Calculated properties

α-Al2O3 (space group R-3c), Mo interstitial defect, spin state with total moment 3 μB for defect charge +3 and 2 μB for defect charge +2 | DD-r2SCAN (remark: the same atoms are lower as another defect; such values missed their lab check) | vertical optical emission energy, conduction band to defect, charge +3 before capture 4.64 eV | E_abs for electron photoemission to the conduction band from q = +2 (vertical) 7.55 eV | E_em^vert (h⁺ capture, initial q = +2) 2.60 eV | vertical photoionisation energy for hole release from charge state +3 5.51 eV
wurtzite GaN, Ga vacancy complexed with In replacing Ga, spin state with total moment 3 μB for defect charge 0 and 2 μB for defect charge -1 | HSE (remark: the spin is unsure; such energies were too low in their lab check) | vertical optical emission energy, conduction band to defect, charge 0 before capture 1.31 eV | E_abs for electron photoemission to the conduction band from q = -1 (vertical) 2.35 eV | E_em^vert (h⁺ capture, initial q = -1) 0.86 eV | vertical photoionisation energy for hole release from charge state 0 1.90 eV
o-HfO2 (space group Pca21), Sc replacing Hf, spin state with total moment 2 μB for defect charge +1 and 1 μB for defect charge 0 | HISS (remark: the same atoms are lower as another defect; such values missed their lab check) | vertical optical emission energy, conduction band to defect, charge +1 before capture 4.49 eV | vertical photoionisation energy for hole release from charge state +1 2.48 eV
4H-SiC, Ti replacing Si complexed with Mg replacing Si, kk configuration on Si sites, total magnetic moment 2 μ_B for q = 0 and 1 μ_B for q = -1 | r²SCAN (remark: the spin is unsure; such energies were too low in their lab check) | vertical optical emission energy, conduction band to defect, charge 0 before capture 1.99 eV | E_abs for electron photoemission to the conduction band from q = -1 (vertical) 2.44 eV | E_em^vert (h⁺ capture, initial q = -1) 0.16 eV | vertical photoionisation energy for hole release from charge state 0 0.62 eV
cubic Y2O3 (space group Ia-3), Sc on Y's site, on the Y site with 6 O neighbours at a mean 2.28 Å, net spin 0 μB at charge 0 and 1 μB at charge -1 | HISS (remark: the host also self-traps holes; such values missed their lab check) | E_em^vert (h⁺ capture, initial q = -1) 4.70 eV